Computed values

ωB97M-V/SMD//B3LYP-D4 predicts that the first transition state in the aqueous cleavage of the Si-O bond of SiF2-O in the ring SiF2O(SiH2O)3 (a cluster model of SiO2) by F⁻ (3 further explicit waters, etchant at 1 mol/L, associative path; at this point: Si-F forms) has a Wiberg bond order between the central Si and the leaving O of 0.75, an IAO-derived charge of the silicon center of 2.03 e, an IAO charge on the leaving O of -1.01 e and a Wiberg bond order of the Si–F bond being formed of 0.13.
r2SCAN ΔSCF on HSE06 geometries predicts that an O atom (bonded to 1 Zn at 1.96 Å and 2 Hf at 2.05 to 2.24 Å; 0.1 Å into the amorphous InGaZn4O7 from the interface) in a stack of amorphous HfO2 on amorphous InGaZn4O7 (remark: atoms' shifts narrowly missed their lab check; one small model of the interface) has an O 1s core-level shift with respect to the mean binding energy in the a-InGaZn4O7 interior of -0.73 eV.